compound  symmetry  functional  result
Ba$_{4}$Te$_{3}$S  Pmmm  HSE06  computed minimum direct energy gap 2.27 eV; computed E$_{g}$^SOC 2.04 eV; computed E$_{g}$^dir (with SOC) 2.04 eV
NiGaS$_{2}$  R3m  r2SCAN  Im ε$_{inter}$ at ħω = 0.5 eV 44; Im ε$_{inter}$ at ħω = 0.75 eV 11; Im ε$_{inter}$ at ħω = 1 eV 7.2; Im ε$_{inter}$ at ħω = 1.25 eV 2.7; Im ε$_{inter}$ at ħω = 1.5 eV 4.0; Im ε$_{inter}$ at ħω = 2 eV 5.4
ThCr2Si2-type LaCo$_{2}$P$_{2}$  -  r2SCAN  plasma energy 3.71 eV; rms electron group velocity at E$_{F}$ 4.19 ×10⁵ m/s; electrical resistivity times electron MFP 15.8 ×10⁻¹⁶ Ω m²; lowest free-carrier plasma energy 2.56 eV; largest intraband plasma frequency 4.16 eV; figure of merit ρλ along the optimal transport axis 12.9 ×10⁻¹⁶ Ω m²
Pa$_{2}$Se$_{4}$Cl  Ima2  HSE06  computed minimum direct energy gap 1.14 eV
Cs$_{4}$LaAc$_{3}$Se$_{8}$  R$\bar{3}$m  r2SCAN+rVV10  La-site V$_{zz}$ 4.17 ×10²¹ V/m²; asymmetry parameter of the electric field gradient at La 0.00; La NQCC (absolute value) 20.8 MHz; highest-frequency La NQR line 4.45 MHz; Ac-site V$_{zz}$ 11.7 ×10²¹ V/m²; asymmetry parameter of the electric field gradient at Ac 0.18
Ba$_{2}$LaTaO$_{6}$  P2$_{1}$/c  r2SCAN  ∂E$_{g}$/∂p 12.4 meV/GPa; computed ∂E$_{g}$/∂(ln V) -1.63 eV; computed slope of the minimum direct gap vs. ln(V/V$_{0}$) -3.13 eV; incompressibility K 131 GPa
Ce2Ir4GeSi3  P-4m2  r2SCAN  average Bader volume of Ce 18.6 Å3; average Bader volume of Ir 22.3 Å3; average Bader volume of Ge 13.6 Å3; average Bader volume of Si 11.1 Å3
C10H8Cl2N2OPb  C2  r2SCAN+rVV10  density 2.55 g/cm^3
Na3AgU2Te6  C2/m  r2SCAN+rVV10 shifted to the HSE06 gap  refractive index n (λ → ∞) 3.02; electronic dielectric constant 9.10; optical constant n at 589 nm 2.58; long-wavelength Δn 0.893; birefringence at a wavelength of 589 nm 1.002; direct absorption edge (α = 1 μm⁻¹) 1.49 eV
PtAg15  P-6m2  r2SCAN  average Bader volume of Pt 20.0 Å3; average Bader volume of Ag 16.9 Å3
Mg$_{3}$Ni$_{2}$Pd  P4/mmm  r2SCAN  average Bader volume of Mg 5.4 Å3; average Bader volume of Ni 22.5 Å3; average Bader volume of Pd 25.2 Å3
Ti$_{2}$Pd$_{2}$Au  Cmcm  r2SCAN  ρλ product along the least favorable axis 20.2 ×10⁻¹⁶ Ω m²
Zn3Ni4Sb2O12  C2/c  r2SCAN+U  spacing between the uppermost valence band and the next one of like spin 0.17 eV
GdNi$_{2}$As$_{2}$  I4/mmm  r2SCAN  Im ε$_{inter}$ at ħω = 0.5 eV 40; Im ε$_{inter}$ at ħω = 0.75 eV 46; Im ε$_{inter}$ at ħω = 1 eV 37; Im ε$_{inter}$ at ħω = 1.25 eV 23; Im ε$_{inter}$ at ħω = 1.5 eV 19; Im ε$_{inter}$ at ħω = 2 eV 15
Pt$_{3}$CuZn  C2/c  r2SCAN  Im ε$_{inter}$ at ħω = 3 eV 12; Im ε$_{inter}$ at ħω = 5 eV 5.7
KH3PO3F  P21/c  r2SCAN  computed band gap E$_{g}$ 7.4 eV
MgPdZn6  C2/m  r2SCAN  volume-specific absorption cross-section σ$_{abs}$/V of a small sphere in H₂O (400–700 nm) 10 μm²/μm³; volume-specific absorption cross-section σ$_{abs}$/V of a small sphere in H₂O (700–1350 nm) 3.3 μm²/μm³
Mg$_{4}$InSn$_{3}$  Pmmm  r2SCAN  real relative permittivity (n² − k²) at 633 nm -11; dielectric loss factor ε″ at 633 nm wavelength 20
BaNiPuO6  P21/c  r2SCAN+U  electron effective mass m* 5.10 m_e
YPdAuIn  F$\bar{4}$3m  r2SCAN  plasma energy 6.05 eV; rms electron group velocity at E$_{F}$ 7.75 ×10⁵ m/s; electrical resistivity times electron MFP 10.8 ×10⁻¹⁶ Ω m²
(NH4)2CuBr4·2H2O  P42/mnm  HSE06  max abs(m) in Cu atomic spheres 0.70 μB
Cu$_{4}$Zn  I4/m  r2SCAN  smallest copper–copper separation d$_{min}$ 2.53 Å; d$_{NN}$(Cu–Zn) 2.55 Å
Ti$_{4}$NbGe$_{3}$  I4/mcm  r2SCAN  volume per atom 16 A^3/atom
La6YAl  P4/mmm  r2SCAN  plasma energy 3.23 eV; rms electron group velocity at E$_{F}$ 3.31 ×10⁵ m/s; electrical resistivity times electron MFP 16.6 ×10⁻¹⁶ Ω m²; lowest free-carrier plasma energy 3.23 eV; largest intraband plasma frequency 3.24 eV; figure of merit ρλ along the optimal transport axis 16.4 ×10⁻¹⁶ Ω m²